beta-Ga2O3 (space group #12), Li substituting for Ga neighboring In substituting for Ga (Li_{Ga}–In_{Ga}) / PBE0 / E(0/-1) - E_VBM 1.75 eV / E(-1/-2) - E_VBM 2.06 eV
rhombohedral Y4Ti3GeO14 (space group #166), Ti antisite on the Ge site (Ti_{Ge}) / r²SCAN with HSE06 band edges (remark: further charges may be stable) / emission FWHM at room temperature for electron capture in charge state +3 0.75 eV
ScZrIn2 (space group P4/mmm), (001) surface, ending in In over Zr / r2SCAN / workfunction 3.91 eV
Ce2Pt2In (space group P4/mbm), (201) surface, ending in Pt over Ce / r2SCAN / surface energy per unit area 0.97 J m-2
triclinic Hf2ON2 (space group #1), C substituting for N (C_{N}), site 1a at 0.5 0.26 0.03 / r²SCAN with HSE06 band edges (remark: further charges may be stable) / E(+3/-1) - E_VBM 1.09 eV / E_CBM - E(+3/-1) 2.07 eV
tetragonal SrMg3TiN4 (space group #88), O substituting for N (O_{N}), site 16f at 0.08 0.08 0.94 / r²SCAN with HSE06 band edges (remark: further charges may be stable) / E_CBM - E(+1/0) 0.70 eV
orthorhombic EuAl2Ge (space group #62), (210)-oriented surface, Al-terminated, with Ge beneath / r2SCAN / workfunction 3.94 eV
tetragonal BaAgSeF (space group #129), (101)-oriented surface, Ba-terminated, with AgF beneath / r2SCAN / surface energy per unit area 0.60 J m-2